Calculated properties

nitrided SiO₂ layer on the basal faces of 4H-SiC, Si atom (bonded to 3 O at 1.65 to 1.66 Å and 1 Si at 2.58 Å; 1.6 Å from the defect's centre; 5.2 Å into the amorphous SiO2 from the interface at the Si face (0001) of 4H-SiC) at an O vacancy (charge 0; 3.9 Å into the amorphous SiO2 from the interface at the Si face (0001) of 4H-SiC) in a stack
functional: PBEsol ΔSCF on HSE06 geometries
remark: atoms' shifts narrowly missed their lab check; one small model of the interface; the frozen core made Si's shifts 12% too large in test molecules; includes this model's interface dipole
ΔEB(Si 2p) relative to the mean EB inside the 4H-SiC without the defect: 1.99 eV
ΔE_init(Si 2p) relative to the mean binding energy inside defect-free 4H-SiC: 1.39 eV
final-state contribution to the Si 2p core-level shift relative to the mean line inside defect-free 4H-SiC: 0.60 eV

Al₀.₂₅Ga₀.₇₅N with Si₃N₄ films on its polar faces, Si atom (bonded to 3 N at 1.71 to 1.75 Å; 1.8 Å from the defect's centre; 1.6 Å into the amorphous Si3N4 from the interface at the metal face (0001) of Al0.25Ga0.75N) at an N vacancy (charge +1; 1.2 Å into the amorphous Si3N4 from the interface at the metal face (0001) of Al0.25Ga0.75N) in a stack
functional: r²SCAN ΔSCF on HSE06 geometries
remark: atoms' shifts narrowly missed their lab check; one small model of the interface; the frozen core made Si's shifts 12% too large in test molecules
defect-induced shift in the Si 2p binding energy of the same atom: 0.46 eV